B2GP-PLYP-D3(BJ)//ωB97X-D3(BJ) gives the gas-phase dissociation GeMe3(SiMe3) → GeMe3 + SiMe3 (remark: not checked against measurements) a bond dissociation energy (BDE) at 0 K of 3.28 eV.

PBEsol predicts that the band of the symmetric Si-Cl stretch of Cl bonded to Si (one mode per cell) at the reacting site after the step SiH2Cl2(g) → SiHCl2* + H* (at neighbouring atoms of two dimers in one row (bare Ge and bare Ge)) on bare Si(001) slab with the (2×1) reconstruction (computational cell 2.4 nm² in area) (remark: the product may have lower forms) has an average bond length for the stretching mode of 2.059 Å.

r²SCAN gives an H interstitial near the interface of fully strained Al0.25Ga0.75N on GaN(0001) (5.2 Å into the Al0.25Ga0.75N from interface 2, the N face, (000-1), of GaN against Al0.25Ga0.75N, bonded to 1 Ga + 1 N at charge +1, bonded to 3 Ga at charge -1) (remark: one site in one model; the same calculation in HSE06 missed its lab check) an effective electron correlation energy, U_eff, of the defect in charge state 0 of -1.59 eV.

binary-encounter-Bethe (BEB) theory on Hartree-Fock orbitals with an ωB97M-V threshold gives gaseous AlCl(OSiMe3) (name: chloro(trimethylsiloxo)aluminium) (remark: not checked against measurements) a σ_ion (total, electron impact, 10 eV) of 0.274 Å², a σ_ion (total, electron impact, 12 eV) of 0.673 Å², a σ_ion (total, electron impact, 15 eV) of 2.23 Å², a σ_ion (total, electron impact, 20 eV) of 6.71 Å², a σ_ion (total, electron impact, 30 eV) of 12.8 Å² and a σ_ion (total, electron impact, 50 eV) of 17.7 Å².

r²SCAN gives F at the Σ7 (21-30)[0001] symmetric tilt grain boundary in hcp Ru (one solute atom per 0.61 nm²) (remark: this method missed its lab check) a solute segregation energy to the lowest-energy site from a substitutional site in bulk Ru (negative if bound) of -2.15 eV.

G0W0@r²SCAN + r²SCAN+rVV10 relaxation energies gives Cl on Se's site in 2H-MoSe2 (P63/mmc) (remark: not converged with the cell's size; not checked against measurements) a transition level ε(+1/0) measured from the VBM of 1.00 eV.

HSE06 gives the (-122) twin boundary of monoclinic HfO2 (remark: not checked against measurements) a work of separation of 2.15 J/m².

HSE06 gives a C dangling bond (backed by three Si, a C adatom over a second-layer C) near the interface of nitrided SiO2 on the polar faces of 4H-SiC (0.4 Å into the amorphous SiO2 from interface 1, the Si face, (0001), of 4H-SiC against nitrided SiO2) (remark: one site in one model; shallow levels aren't counted) a q(EF = E_VBM), 4H-SiC of 1 e and a stable charge state at the CBM of 4H-SiC of 0.00 e.

ωB97M-V//r²SCAN+rVV10 gives (tert-butylimido)tris(dimethylamido)tantalum adsorbed on model SiOCH: methylated a-SiO2, 2.8 Si-CH3 nm⁻², 1.4 OH nm⁻² (1.45 nm² of surface per supercell) (remark: not checked against measurements; one patch of a glass that a learned potential made; the slab may have a lower form) an E_ads of the molecule (negative = bound) of -1.24 eV.

r²SCAN+rVV10 predicts that the reaction HfCl4 → HfCl3* + Cl* at a full inhibitor layer of acetic acid (bound by AcOH → C2H3O2* + H*; 3.2 per nm²) on bare C54-phase TiSi2(001) (1.57 nm² of surface per supercell) (remark: not checked against measurements; the slab has a lower form) has a ΔE, separated reactants → adsorbed products of -1.44 eV.

r²SCAN+rVV10 gives (Sc, H) co-doped rutile TiO2 (2 Ti-site Sc and 2 interstitial H in 8 f.u.) (lowest in energy of the arrangements tried, relaxed to σij = 0, P1 space group, indexed on the ideal rutile cell with a ≤ b) (remark: this method missed its lab check; undoped rutile TiO2 comes out much too soft) a soft-mode wavenumber along a of 120 cm⁻¹, a frequency of the b-polarised soft phonon of 209 cm⁻¹, a wavenumber of the soft transverse optical phonon polarised along c of 278 cm⁻¹, a soft-mode fraction of the ionic dielectric tensor component ε_ion,aa of 0.16, a fractional soft-mode contribution to ε_ion along b of 0.22 and a soft-mode dielectric strength normalised to the sum over all polar phonons (E ∥ c) of 0.22.

a collision-limit estimate on ωB97M(2)//PBE0-D3(BJ) predicts that the gas-phase reaction AsH2(NEt2) → AsH2 + NEt2 (remark: not checked against measurements) has a log10 of an upper bound on the high-pressure rate constant in s⁻¹ at 200 °C of -6.2, a log10 of an upper bound on the high-pressure rate constant in s⁻¹ at 300 °C of -1.9 and a log10 of an upper bound on the high-pressure rate constant in s⁻¹ at 400 °C of 1.1.

ωB97M-V without VV10//ωB97X-D3(BJ) predicts that gaseous GeH3 (name: germyl radical) (remark: not checked against measurements) has an isotropic static electronic polarizability of 5.57 Å^3.

r²SCAN+rVV10 predicts that the antipolar Pbca polymorph of HfO2 containing 3.12% tantalum in its cation sublattice and 1.56% nitrogen in its anion sublattice (relaxed lattice parameters and positions (zero stress), one Hf31TaO63N SQS, no configurational averaging) has an effective coordination of O atoms of 3.4 and a mean bond length at O sites of 2.131 Å.

r²SCAN predicts that a Ga atom (bonded to 4 O; 3.19 Å from the defect) at an O vacancy (charge 0; the missing O was bonded to 1 In, 1 Ga and 1 Zn; nearest metals Ga at 1.8 Å, In at 2.1 Å, Zn at 2.4 Å, Ga at 2.8 Å and Ga at 3.2 Å) in InGaZnO4 (amorphous) (remark: such values missed their lab check; a learned potential made the glass; it may ionize in a larger cell) has a C_Q(⁷¹Ga) of -18.7 MHz and an asymmetry parameter η of the electric field gradient tensor of 0.68.

RPBE//rev-vdW-DF2 gives the reaction CH3N(CH3)CH2CHN(CH2)CH3* → CH3N(CH3)CH2CHN(CH)CH3* + H* on Al/Co-terminated CoAl(110) a reaction barrier measured from the adsorbed reactant of 0.44 eV.

r²SCAN gives F at the coincidence-site interface formed by Rh(111) and wurtzite-type AlN(000-1) with N termination (most open Rh site substituted (one solute per 0.75 nm²), 4:3 commensurate cells, misorientation 30°, AlN strains -0.1% and -0.1%) (remark: not checked against measurements; an idealized interface, with no sites tried inside the AlN) an E_seg vs. substitutional solute in bulk Rh (E_seg < 0: segregation favored) of -1.73 eV.

ωB97M(2) with measured sublimation enthalpies and rev-vdW-DF2's formation energy of the solid gives the reaction Ru(Me-amd)2(CO)2(g) + 1/3 Si3H8(g) → RuSi(s) + 2 CH3NCCH2(g) + 2 HCN(g) + 2 CO(g) + 13/3 H2(g) (Me-amd: N,N'-dimethylacetamidinate) (remark: the same calculation in ωB97M-V missed its lab check) a ΔH(298 K) of reaction of 6.04 eV.

RPBE-D3//r²SCAN+rVV10 gives SiH2Cl2 adsorption on fluorinated β-Ga2O3(010) (2.9 F_t and 8.7 F_br per nm²) (coverage 0.73 per nm², reacted: split into SiH2FCl (with F from the surface, unbound) and Cl (on Ga), 1 Si-Cl bond opened) (remark: not checked against measurements; the surface is metastable, as it has a lower form; other products may be lower) a reactive adsorption energy E_ads vs. gas-phase adsorbate (more negative = stronger binding) of -0.74 eV.

optB88-vdW//rev-vdW-DF2 predicts that the dissociation of adsorbed (CH3)2NNH2 into adsorbed CH3N(CH2)NH2 and H on Mo(110) (remark: not checked against measurements) has a ΔE_rxn (species adsorbed separately) of -0.68 eV.

transition-state theory on rev-vdW-DF2//r²SCAN+rVV10 gives butyl(dimethylamino)dimethylsilane adsorbed on amorphous Si3N4 with 4.3 NH2 and 4.3 NH per nm² (2.33 nm² cell, gas at 10 Pa) (remark: not checked against measurements; one patch of a glass that a learned potential made; the slab has a lower form) a base-10 logarithm of the equilibrium fractional coverage of the intact adsorbate at 250 °C, without reactions of -8.8.

r²SCAN+rVV10//rev-vdW-DF2 gives adsorbed SiHCl on the Si-terminated (011) facet of IrSi (axes chosen so that b < a < c) (remark: the same calculation in rev-vdW-DF2 missed its lab check) a formation energy E_f with respect to gaseous SiH4, HCl and H2 of -2.53 eV.

unimolecular rate theory on ωB97M-V//PBE0-D3(BJ) predicts that gaseous Al(EtCp)Cl2 (partial pressure 10 Pa in 100 Pa of N2) (remark: this method missed its lab check on main-group rates) has a log k upper limit (base 10, k in s⁻¹) for total one-step unimolecular decomposition at 100 °C of -15.3, a log k upper limit (base 10, k in s⁻¹) for total one-step unimolecular decomposition at 200 °C of -9.3, a log k upper limit (base 10, k in s⁻¹) for total one-step unimolecular decomposition at 300 °C of -5.4, a log k upper limit (base 10, k in s⁻¹) for total one-step unimolecular decomposition at 400 °C of -2.6 and a temperature giving an upper bound of 0.01 s⁻¹ on the total first-order rate constant for one-step unimolecular decomposition of 425 °C.

r²SCAN+rVV10//rev-vdW-DF2 predicts that the reaction CN* → C* + N* on Al-terminated Al3Ta(110) (remark: not checked against measurements) has a ΔE_rxn (species adsorbed separately) of 0.42 eV.

PBE0-D3(BJ)//ωB97X-D3(BJ) gives the dissociation of MoSCl into MoS and Cl in the gas phase (remark: not checked against measurements) a bond dissociation energy (BDE) at 0 K of 4.37 eV.

r²SCAN+rVV10 on rev-vdW-DF2 geometries predicts that an ordered monolayer of the thiol C2H6S (R-SH → RS* + ½ H2, R = ethyl) on bare Ag(111) (4.63 molecules per nm², 1 per cell) (remark: not checked against measurements; without the metal adatoms that real thiolates bind) has an average reaction energy per adsorbate (uncoated surface and gas as reference, negative = favourable) of -0.96 eV.

r²SCAN+rVV10 gives an antipolar Pbca ZrO2 (100) slab in vacuum (6 cation layers) (indexing cell 10.1 Å × 5.3 Å × 5.1 Å, H2O uptake of 4 per 27 Å² per side) (remark: not checked against measurements) an energy measured from the monoclinic (P21/c) bulk and a reservoir of free H2O at 0 K of -255.0 meV per cation and a polymorph energy of the bulk from which the slab was cut, measured from the monoclinic (P21/c) bulk of 21.0 meV per cation.

ωB97X-D3(BJ) gives the reactant complex of the gas-phase abstraction WF6 + SiCl3 → WF5 + SiCl3F (doublet) a relative entropy at 298 K and 1 bar (vs. separated reactants) of -120.4 J/(mol K), a Hirshfeld fragment charge (first reactant) of 0.00 e and a net spin population (α − β) on the first reactant moiety of 0.01.

r²SCAN+rVV10//rev-vdW-DF2 gives SiH2SiH2* on Si-terminated Mo3Si(110) (remark: the same calculation in rev-vdW-DF2 missed its lab check) a formation energy w.r.t. SiH4(g) + H2(g) of -2.02 eV.

LAK on r²SCAN geometries gives an O atom (bonded to 2 In and 2 Zn; 2.55 Å from the defect) at interstitial H (charge -1; as a hydroxyl; nearest metals Zn at 2.3 Å, Zn at 2.5 Å, Zn at 2.6 Å, In at 2.9 Å and Zn at 2.9 Å) in amorphous In-Ga-Zn-O (In:Ga:Zn = 1:1:2) (remark: such values missed their lab check; a learned potential made the glass; it may ionize in a larger cell; metals trap two of the electrons, and in HSE06 such forms are almost never as stable as charge +1; includes a lasting rearrangement of the glass) a ¹⁷O quadrupolar coupling constant C_Q of -2.77 MHz.

r²SCAN ΔSCF on r²SCAN+rVV10 geometries gives an N atom (bonded to 2 C and Hf; one of 4 alike) of gaseous tetrakis(dimethylamido)hafnium (Hf(NMe2)4) (gas phase, single molecule) (remark: its lab check passed, but lacked some of these elements) a binding energy Eb of the nitrogen 1s level with respect to the vacuum level on a scale anchored to one measured peak of 402.96 eV, a N 1s binding energy shift relative to N bonded to 3 H in gas-phase NH3 of -2.56 eV, a N 1s BE shift, initial-state part (reference: N bonded to 3 H in gas-phase NH3) of -0.37 eV and a final-state contribution to the N 1s core-level shift relative to N bonded to 3 H in gas-phase NH3 of -2.19 eV.

CCSD(T)//ωB97X-D3(BJ) predicts that the electron-impact fragmentation of WH2Cl gas into the cation WHCl⁺ and the atomic anion H⁻ (remark: not checked against measurements) has a thermochemical reaction threshold ΔE(0 K) of 10.39 eV.